| crystal | space group | method | result |
|---|---|---|---|
| nickel zirconium fluoride NiZrF6 | No. 148 | r2SCAN+U | ⟨V_Bader⟩(Ni) 8.7 Å^3; ⟨V_Bader⟩(Zr) 9.9 Å^3; ⟨V_Bader⟩(F) 15.6 Å^3 |
| intermetallic Zr5Sn | No. 189 | DFT (r2SCAN) | ⟨V_Bader⟩(Zr) 21.6 Å^3; ⟨V_Bader⟩(Sn) 29.2 Å^3 |
| La2ThTaO6Cl3 | Pm | DFT (r2SCAN) | ⟨V_Bader⟩(La) 17.8 Å^3; ⟨V_Bader⟩(Th) 17.7 Å^3; ⟨V_Bader⟩(Ta) 9.3 Å^3; ⟨V_Bader⟩(O) 12.1 Å^3; ⟨V_Bader⟩(Cl) 24.7 Å^3 |
| intermetallic Ba2AgIn | No. 123 | DFT (r2SCAN) | ⟨V_Bader⟩(Ba) 30.9 Å^3; ⟨V_Bader⟩(Ag) 38.3 Å^3; ⟨V_Bader⟩(In) 45.4 Å^3 |
| YPd2In2 | P4/nmm | DFT (r2SCAN) | ⟨V_Bader⟩(Y) 17.4 Å^3; ⟨V_Bader⟩(Pd) 23.3 Å^3; ⟨V_Bader⟩(In) 21.3 Å^3 |
| intermetallic CaYPd2Ga2 | No. 164 | DFT (r2SCAN) | ⟨V_Bader⟩(Ca) 14.3 Å^3; ⟨V_Bader⟩(Y) 15.1 Å^3; ⟨V_Bader⟩(Pd) 26.6 Å^3; ⟨V_Bader⟩(Ga) 21.0 Å^3 |
| silver mercury indium selenide AgHg2InSe4 | No. 8 | r2SCAN+rVV10 | ⟨V_Bader⟩(Ag) 23.9 Å^3; ⟨V_Bader⟩(Hg) 26.9 Å^3; ⟨V_Bader⟩(In) 21.5 Å^3; ⟨V_Bader⟩(Se) 31.5 Å^3 |
| Ni2CoSi | P4/mmm | DFT (r2SCAN) | ⟨V_Bader⟩(Ni) 10.4 Å^3; ⟨V_Bader⟩(Co) 10.3 Å^3; ⟨V_Bader⟩(Si) 10.7 Å^3 |
| barium copper uranium selenide Ba2Cu2USe5 | No. 12 | r2SCAN+rVV10 | ⟨V_Bader⟩(Ba) 26.6 Å^3; ⟨V_Bader⟩(Cu) 14.4 Å^3; ⟨V_Bader⟩(U) 20.5 Å^3; ⟨V_Bader⟩(Se) 31.1 Å^3 |
| C11H10CuN4O5 | P-1 | r2SCAN+rVV10 | ⟨V_Bader⟩(Cu) 10.6 Å^3; ⟨V_Bader⟩(C) 8.3 Å^3; ⟨V_Bader⟩(O) 16.4 Å^3; ⟨V_Bader⟩(N) 14.0 Å^3; ⟨V_Bader⟩(H) 4.3 Å^3 |
| C14H14O2S2 | No. 15 | r2SCAN+rVV10 | ⟨V_Bader⟩(C) 9.7 Å^3; ⟨V_Bader⟩(H) 6.5 Å^3; ⟨V_Bader⟩(O) 14.2 Å^3; ⟨V_Bader⟩(S) 25.0 Å^3 |
| barium tin arsenide Ba4SnAs4 | No. 137 | r2SCAN+rVV10 | ⟨V_Bader⟩(Ba) 30.3 Å^3; ⟨V_Bader⟩(Sn) 21.4 Å^3; ⟨V_Bader⟩(As) 43.1 Å^3 |
| SrAu2SiTe4 | No. 23 | r2SCAN+rVV10 | ⟨V_Bader⟩(Sr) 22.2 Å^3; ⟨V_Bader⟩(Au) 28.4 Å^3; ⟨V_Bader⟩(Si) 16.0 Å^3; ⟨V_Bader⟩(Te) 38.5 Å^3 |
| intermetallic Sc2ZrFe | No. 44 | DFT (r2SCAN) | ⟨V_Bader⟩(Sc) 13.7 Å^3; ⟨V_Bader⟩(Zr) 25.5 Å^3; ⟨V_Bader⟩(Fe) 26.9 Å^3 |
| intermetallic Hf4FeCu | No. 123 | DFT (r2SCAN) | ⟨V_Bader⟩(Hf) 18.0 Å^3; ⟨V_Bader⟩(Fe) 18.0 Å^3; ⟨V_Bader⟩(Cu) 18.7 Å^3 |
| Mg3In2Ga4 | C2/c | DFT (r2SCAN) | ⟨V_Bader⟩(Mg) 7.1 Å^3; ⟨V_Bader⟩(In) 29.7 Å^3; ⟨V_Bader⟩(Ga) 25.5 Å^3 |
| cesium calcium europium antimonide Cs2CaEuSb2 | No. 115 | r2SCAN+rVV10 | ⟨V_Bader⟩(Cs) 44.9 Å^3; ⟨V_Bader⟩(Ca) 17.2 Å^3; ⟨V_Bader⟩(Eu) 25.2 Å^3; ⟨V_Bader⟩(Sb) 64.4 Å^3 |
| zirconium iron boride Zr2Fe21B6 | No. 225 | DFT (r2SCAN) | ⟨V_Bader⟩(Zr) 12.9 Å^3; ⟨V_Bader⟩(Fe) 11.3 Å^3; ⟨V_Bader⟩(B) 9.1 Å^3 |
| BiO2 | Pmc21 | DFT (r2SCAN) | ⟨V_Bader⟩(Bi) 17.2 Å^3; ⟨V_Bader⟩(O) 16.0 Å^3 |
| intermetallic Ti5InGa4 | No. 123 | DFT (r2SCAN) | ⟨V_Bader⟩(Ti) 12.3 Å^3; ⟨V_Bader⟩(In) 22.7 Å^3; ⟨V_Bader⟩(Ga) 19.3 Å^3 |
| szomolnokite (FeSO4·H2O) | - | r2SCAN+U | ⟨V_Bader⟩(Fe) 9.7 Å^3; ⟨V_Bader⟩(H) 1.7 Å^3; ⟨V_Bader⟩(S) 3.5 Å^3; ⟨V_Bader⟩(O) 15.1 Å^3 |
| cesium sodium thorium telluride Cs3NaTh2Te6 | No. 12 | r2SCAN+rVV10 | ⟨V_Bader⟩(Cs) 40.9 Å^3; ⟨V_Bader⟩(Na) 10.9 Å^3; ⟨V_Bader⟩(Th) 24.7 Å^3; ⟨V_Bader⟩(Te) 52.9 Å^3 |
| cesium uranium selenide Cs2USe3 | No. 12 | r2SCAN+rVV10 | ⟨V_Bader⟩(Cs) 38.7 Å^3; ⟨V_Bader⟩(U) 22.0 Å^3; ⟨V_Bader⟩(Se) 39.0 Å^3 |
| intermetallic Ti8PdCu3 | No. 123 | DFT (r2SCAN) | ⟨V_Bader⟩(Ti) 13.1 Å^3; ⟨V_Bader⟩(Pd) 20.8 Å^3; ⟨V_Bader⟩(Cu) 18.1 Å^3 |
| intermetallic HfIr2 | No. 12 | DFT (r2SCAN) | ⟨V_Bader⟩(Hf) 11.5 Å^3; ⟨V_Bader⟩(Ir) 18.3 Å^3 |
| potassium cadmium vanadium chloride KCdVCl6 | No. 9 | r2SCAN+U+rVV10 | ⟨V_Bader⟩(K) 21.5 Å^3; ⟨V_Bader⟩(Cd) 15.9 Å^3; ⟨V_Bader⟩(V) 9.4 Å^3; ⟨V_Bader⟩(Cl) 32.1 Å^3 |
| SrFe(SeO4)2 | No. 2 | r2SCAN+U | ⟨V_Bader⟩(Sr) 17.7 Å^3; ⟨V_Bader⟩(Fe) 9.5 Å^3; ⟨V_Bader⟩(Se) 8.1 Å^3; ⟨V_Bader⟩(O) 14.1 Å^3 |
| rubidium potassium aluminum arsenide Rb2KAlAs2 | No. 72 | r2SCAN+rVV10 | ⟨V_Bader⟩(Rb) 32.3 Å^3; ⟨V_Bader⟩(K) 21.9 Å^3; ⟨V_Bader⟩(Al) 8.5 Å^3; ⟨V_Bader⟩(As) 48.1 Å^3 |
| U2SeS | No. 166 | DFT (r2SCAN) | ⟨V_Bader⟩(U) 22.2 Å^3; ⟨V_Bader⟩(Se) 27.2 Å^3; ⟨V_Bader⟩(S) 23.1 Å^3 |
| C6H4Ag2N8 | Pna21 | r2SCAN+rVV10 | ⟨V_Bader⟩(Ag) 20.6 Å^3; ⟨V_Bader⟩(C) 9.2 Å^3; ⟨V_Bader⟩(N) 12.5 Å^3; ⟨V_Bader⟩(H) 5.8 Å^3 |
| Ba2WO3F4 | No. 9 | DFT (r2SCAN) | ⟨V_Bader⟩(Ba) 23.3 Å^3; ⟨V_Bader⟩(W) 8.8 Å^3; ⟨V_Bader⟩(O) 14.3 Å^3; ⟨V_Bader⟩(F) 14.7 Å^3 |
| barium stannate trihydrate (BaSn(OH)6) | No. 14 | DFT (r2SCAN) | ⟨V_Bader⟩(Ba) 24.7 Å^3; ⟨V_Bader⟩(Sn) 10.0 Å^3; ⟨V_Bader⟩(O) 16.2 Å^3; ⟨V_Bader⟩(H) 2.2 Å^3 |